DFT results

When monoclinic In₂CaSr₂As₄ [C2/m] is calculated with PBEsol, the enthalpy of mixing ΔH_mix from the C2/m end members Sr₃In₂As₄ and Ca₃In₂As₄ is -6.604 meV per atom.